Calculations on Si<sub>2</sub>COS(010) [Cc] (6.2 Å film) with PBE (remark: doubtful: it includes the strain energy of another functional's geometry) yield a γ<sub>surf</sub> of -0.19 J/m2.
With PBEsol, we obtain for GaScO<sub>3</sub> [R-3] a V/N of 10.6 Å3/atom.
Calculations on CaMgCo<sub>4</sub>O<sub>8</sub> [Amm2] with PW91 (remark: doubtful: it includes the strain energy of another functional's geometry) yield an enthalpy of formation of -1.54 eV/atom.
With PBEsol+D3(BJ), we obtain for alpha-Sn(110) [Fd-3m] (9.4 Å film, hydrogen-capped) an ionization potential of 4.60 eV.
Calculations on In<sub>3</sub>GaAlSb<sub>5</sub>(11-20) [R3m] (9.0 Å film) with PBE (remark: doubtful: it includes the strain energy of another functional's geometry) yield a γ<sub>surf</sub> of 0.36 J/m2.
Calculations on Se replacing S (Se<sub>S</sub>) in ullmannite NiSbS (1 in 8) with r²SCAN yield a DOS within ~0.4 eV of E<sub>F</sub> of 0.410 states/eV per atom.
With LDA, we obtain for the (100) surface of InGa2P3 [I-4m2] (3.9 Å film) an electron affinity χ of 3.99 eV.
With rev-vdW-DF2, we obtain for a free-standing 2D crystal of MoSeTe [P-3m1] (1 layer) (remark: doubtful) an electron affinity χ of 3.66 eV.